Simulation summary

Fe₃Mn₆GeSi₂ (space group P3̄m1, trigonal) / DFT (PBEsol) / crystal density: 8.042 g cm⁻³ / average nearest-neighbor distance ⟨dNN⟩: 2.387 Å / length of lattice vector a: 3.934 Å / c: 9.644 Å / avg. 1NN shell distance (Mn site): 2.536 Å
Li2Pt4BiAsO8 (space group P4mm) / DFT (PBE) / crystal density: 9.501 g cm⁻³ / average nearest-neighbor distance ⟨dNN⟩: 2.008 Å / length of lattice vector a: 6.923 Å / c: 4.398 Å / average Pt-site bond length (4 nearest neighbors): 2.036 Å
ordered Cd₀.₈Mg₀.₂Se₀.₄Te₀.₆ (space group Imm2, orthorhombic) / DFT (PBEsol) / crystal density: 5.339 g cm⁻³ / average nearest-neighbor distance ⟨dNN⟩: 2.722 Å / length of lattice vector a: 4.487 Å / b-axis length: 4.488 Å / c: 31.34 Å / average Mg-site bond length (4 nearest neighbors): 2.773 Å
B20 MnSi (space group P213), -2.4% uniaxial strain along [110] / DFT (PBEsol) / crystal density: 6.251 g cm⁻³ / average nearest-neighbor distance ⟨dNN⟩: 2.252 Å / shortest Si–neighbor distance in the first coordination shell: 2.237 Å / longest Si–X distance (X = first-shell neighbor): 2.777 Å / mean transverse normal strain: 0.540 %; vs measured: unstrained MnSi (P213): density 5.9 g/cm³ (288 K)
Cu₃Ga (space group Pm3̄m, cubic) / DFT (PBEsol) / crystal density: 8.971 g cm⁻³ / average nearest-neighbor distance ⟨dNN⟩: 2.573 Å / length of lattice vector a: 3.639 Å / average Cu-site bond length (12 nearest neighbors): 2.573 Å
CuCdSb (space group F-43m) / DFT (PBEsol) / crystal density: 8.084 g cm⁻³ / average nearest-neighbor distance ⟨dNN⟩: 2.708 Å / length of lattice vector a: 6.254 Å / average Cu-site bond length (8 nearest neighbors): 2.708 Å; vs measured: a = 6.262 Å (cubic fluorite-like)
Ga₂AsCl (space group P6̄m2, hexagonal) / rev-vdW-DF2 / crystal density: 4.108 g cm⁻³ / average nearest-neighbor distance ⟨dNN⟩: 2.550 Å / length of lattice vector a: 3.475 Å / c: 19.31 Å / average As-site bond length (3 nearest neighbors): 2.555 Å
Sc₂InN₃ (space group P3̄m1, trigonal) / DFT (PBE) / crystal density: 5.703 g cm⁻³ / average nearest-neighbor distance ⟨dNN⟩: 2.270 Å / length of lattice vector a: 3.250 Å / c: 7.857 Å / average In-site bond length (6 nearest neighbors): 2.333 Å
Ti₃SiC₄ (space group P4̄3m, cubic) / DFT (r2SCAN) / crystal density: 3.660 g cm⁻³ / average nearest-neighbor distance ⟨dNN⟩: 1.964 Å / length of lattice vector a: 4.637 Å / average Ti-site bond length (4 nearest neighbors): 2.039 Å
YCd₄SbO₄ (space group P4/mmm, tetragonal) / DFT (PBE) / crystal density: 6.518 g cm⁻³ / average nearest-neighbor distance ⟨dNN⟩: 2.340 Å / length of lattice vector a: 4.747 Å / c: 8.188 Å / average Sb-site bond length (8 nearest neighbors): 2.980 Å
LaInO3 (space group Pm-3m) / DFT (PBEsol) / crystal density: 7.144 g cm⁻³ / average nearest-neighbor distance ⟨dNN⟩: 2.233 Å / length of lattice vector a: 4.124 Å / shortest interatomic distance involving In: 2.062 Å
NbNi₂Ga (space group P4/mmm, tetragonal) / DFT (PBEsol) (remark: doubtful) / crystal density: 9.096 g cm⁻³